Calculations on Fe₂K₃Se₄ in Pnma, no. 62 with r2SCAN+rVV10 yield a ⟨q_Bader⟩(K) of 0.80 e, a ⟨q_Bader⟩(Fe) of 0.96 e and a ⟨q_Bader⟩(Se) of -1.08 e.

With r²SCAN, we obtain for Ag₂K₂PuS₄ in C2/m, no. 12 a ⟨q_Bader⟩(K) of 0.83 e, a ⟨q_Bader⟩(Ag) of 0.31 e, a ⟨q_Bader⟩(Pu) of 1.93 e and a ⟨q_Bader⟩(S) of -1.05 e.

With r²SCAN, we obtain for CoNNi₂Pd in P4/mmm, no. 123 a ⟨q_Bader⟩(Co) of 0.74 e, a ⟨q_Bader⟩(Ni) of 0.50 e, a ⟨q_Bader⟩(Pd) of -0.44 e and a ⟨q_Bader⟩(N) of -1.30 e.

Calculations on CrFe2Pd9 in P4/mmm with r²SCAN yield a ⟨q_Bader⟩(Cr) of 1.00 e, a ⟨q_Bader⟩(Fe) of 0.85 e and a ⟨q_Bader⟩(Pd) of -0.30 e.

Calculations on BiGa₂In₆ in C2/m, no. 12 with r²SCAN yield a ⟨q_Bader⟩(In) of 0.13 e, a ⟨q_Bader⟩(Ga) of -0.29 e and a ⟨q_Bader⟩(Bi) of -0.20 e.

With r2SCAN+U+rVV10, we obtain for Cl₃V in P1̄, no. 2 a ⟨q_Bader⟩(V) of 1.77 e and a ⟨q_Bader⟩(Cl) of -0.59 e.

Calculations on AsBiCaMg₂ in P3m1, no. 156 with r2SCAN+rVV10 yield a ⟨q_Bader⟩(Ca) of 1.44 e, a ⟨q_Bader⟩(Mg) of 1.56 e, a ⟨q_Bader⟩(Bi) of -2.23 e and a ⟨q_Bader⟩(As) of -2.34 e.

Calculations on TaPt9In2 in P4/mmm with r²SCAN yield a ⟨q_Bader⟩(Ta) of 1.90 e, a ⟨q_Bader⟩(Pt) of -0.46 e and a ⟨q_Bader⟩(In) of 1.11 e.

With r²SCAN, we obtain for F₂NaSe₂V in P2₁, no. 4 a ⟨q_Bader⟩(Na) of 0.90 e, a ⟨q_Bader⟩(V) of 1.79 e, a ⟨q_Bader⟩(Se) of -0.60 e and a ⟨q_Bader⟩(F) of -0.74 e.

Calculations on LaO₄SrV in Cc, no. 9 with r2SCAN+U yield a ⟨q_Bader⟩(Sr) of 1.58 e, a ⟨q_Bader⟩(La) of 2.09 e, a ⟨q_Bader⟩(V) of 1.91 e and a ⟨q_Bader⟩(O) of -1.39 e.

Calculations on B₆TaV₂ in P6/mmm, no. 191 with r²SCAN yield a ⟨q_Bader⟩(Ta) of 1.58 e, a ⟨q_Bader⟩(V) of 1.30 e and a ⟨q_Bader⟩(B) of -0.70 e.

With r2SCAN+rVV10, we obtain for Ba₂Rb₃Te₆U in C2/m, no. 12 a ⟨q_Bader⟩(Rb) of 0.78 e, a ⟨q_Bader⟩(Ba) of 1.40 e, a ⟨q_Bader⟩(U) of 1.82 e and a ⟨q_Bader⟩(Te) of -1.16 e.

Calculations on B₂CeCs₂O₆ in R3̄m, no. 166 with r²SCAN yield a ⟨q_Bader⟩(Cs) of 0.86 e, a ⟨q_Bader⟩(Ce) of 2.47 e, a ⟨q_Bader⟩(B) of 2.40 e and a ⟨q_Bader⟩(O) of -1.50 e.

Calculations on GaPd₆SnSr₂ in C2/m, no. 12 with r²SCAN yield a ⟨q_Bader⟩(Sr) of 1.45 e, a ⟨q_Bader⟩(Pd) of -0.60 e, a ⟨q_Bader⟩(Ga) of 0.36 e and a ⟨q_Bader⟩(Sn) of 0.36 e.

Calculations on La₃SSb₂ in Fddd, no. 70 with r2SCAN+rVV10 yield a ⟨q_Bader⟩(La) of 1.59 e, a ⟨q_Bader⟩(Sb) of -1.64 e and a ⟨q_Bader⟩(S) of -1.49 e.

With r²SCAN, we obtain for Nb₃SnTi₄ in P4/mmm, no. 123 a ⟨q_Bader⟩(Ti) of 0.82 e, a ⟨q_Bader⟩(Nb) of -0.65 e and a ⟨q_Bader⟩(Sn) of -1.36 e.

With r2SCAN+U, we obtain for BiFeO4 in I41md a ⟨q_Bader⟩(Bi) of 2.64 e, a ⟨q_Bader⟩(Fe) of 1.98 e and a ⟨q_Bader⟩(O) of -1.16 e.

Calculations on NY in P6₃/mmc, no. 194 with r²SCAN yield a ⟨q_Bader⟩(Y) of 1.97 e and a ⟨q_Bader⟩(N) of -1.97 e.

Calculations on Ag₂AuZr in I4̄m2, no. 119 with r²SCAN yield a ⟨q_Bader⟩(Zr) of 1.73 e, a ⟨q_Bader⟩(Ag) of -0.34 e and a ⟨q_Bader⟩(Au) of -1.06 e.

With r²SCAN, we obtain for Ba₂O₄Sb in I4/mmm, no. 139 a ⟨q_Bader⟩(Ba) of 1.56 e, a ⟨q_Bader⟩(Sb) of 2.38 e and a ⟨q_Bader⟩(O) of -1.37 e.

Calculations on PRbSe₄Tl in P2₁/m, no. 11 with r2SCAN+rVV10 yield a ⟨q_Bader⟩(Rb) of 0.79 e, a ⟨q_Bader⟩(Tl) of 0.60 e, a ⟨q_Bader⟩(P) of 0.52 e and a ⟨q_Bader⟩(Se) of -0.48 e.

With r2SCAN+rVV10, we obtain for Ba₃EuI₈ in I4/mmm, no. 139 a ⟨q_Bader⟩(Ba) of 1.53 e, a ⟨q_Bader⟩(Eu) of 1.53 e and a ⟨q_Bader⟩(I) of -0.76 e.

Calculations on BaGaGePt₂ in I4mm, no. 107 with r²SCAN yield a ⟨q_Bader⟩(Ba) of 1.34 e, a ⟨q_Bader⟩(Pt) of -0.91 e, a ⟨q_Bader⟩(Ga) of 0.34 e and a ⟨q_Bader⟩(Ge) of 0.14 e.

With r2SCAN+U, we obtain for BaCoMnO₅Y in Cm, no. 8 a ⟨q_Bader⟩(Ba) of 1.56 e, a ⟨q_Bader⟩(Y) of 2.24 e, a ⟨q_Bader⟩(Co) of 1.34 e, a ⟨q_Bader⟩(Mn) of 1.66 e and a ⟨q_Bader⟩(O) of -1.36 e.